First-principles data

Within VASP (PBE), the NV⁻ center in diamond with three Si atoms at cap sites under (−0.1, −0.1, 0)% strain is found to have a fine-structure parameter D of 2570 MHz, a zero-field splitting parameter E of 1.43 MHz, a C-13 Fermi contact constant AFC at C1 of 82.2 MHz and an anisotropic HFCC b of ¹³C at C1 of 26.4 MHz.